Calculated properties

[PBEsol] NiCuAl (space group I4mm): lowest optical-branch frequency at the BZ center (negative for an imaginary mode) = 208.8 cm⁻¹
[PBE] Mg2BeCd2Te5 (space group R3m): lowest optical-branch frequency at the BZ center (negative for an imaginary mode) = 21.53 cm⁻¹
[PET-OMAD-S (machine-learned potential)] CdZn4S4Se (space group R3m): lowest optical-branch frequency at the BZ center (negative for an imaginary mode) = 35.09 cm⁻¹
[MACE-MPA-0+D3(BJ) (machine-learned potential)] Ga4N3Cl3 (space group Cm): lowest optical-branch frequency at the BZ center (negative for an imaginary mode) = 33.49 cm⁻¹